When MoW₂O₉ (Cmmm, No. 65) (-1.5% uniaxial strain along [001]) is calculated with r2SCAN meta-GGA, the longest Mo–X distance (X = first-shell neighbor) is 1.900 Å and the average transverse strain is 0.114 %.

When NbW2Mo3 (Cmm2) is calculated with r2SCAN meta-GGA, the longest Mo–X distance (X = first-shell neighbor) is 3.230 Å.

We ran DFT (PBE) on TaMo₂Cu₂Al₆ (Cm, No. 8) (-0.8% biaxial strain in the (001) plane) and found that its longest Mo–X distance (X = first-shell neighbor) is 2.923 Å and its out-of-plane strain normal to (001) is 0.789 %.

We ran DFT (PBE) on Ti2MoIrSi4 (Pm) (-4.5% biaxial strain in the (001) plane) and found that its longest Mo–X distance (X = first-shell neighbor) is 2.674 Å and its out-of-plane strain normal to (001) is 6.946 %.

When WMo₂ (Fmmm, No. 69) (+1% biaxial strain in the (100) plane) is calculated with DFT (PBE), the longest Mo–X distance (X = first-shell neighbor) is 2.762 Å and the out-of-plane strain normal to (100) is -0.688 %.

We ran r2SCAN+D3(BJ) on NbWMoS₆ (Cm, No. 8) (+1.5% biaxial strain in the (010) plane) and found that its longest Mo–X distance (X = first-shell neighbor) is 2.416 Å and its out-of-plane strain normal to (010) is -0.395 %.

When ordered W₀.₂₅Mo₀.₇₅N (Fmm2, No. 42) (+0.8% uniaxial strain along [010]) is calculated with DFT (PBEsol), the longest Mo–X distance (X = first-shell neighbor) is 2.199 Å and the average transverse strain is -0.185 %.

When TaNbMo₂Al₁₂ (Pmmm, No. 47) (-3.6% uniaxial strain along [100]) is calculated with r2SCAN meta-GGA, the longest Mo–X distance (X = first-shell neighbor) is 2.921 Å and the average transverse strain is 1.237 %.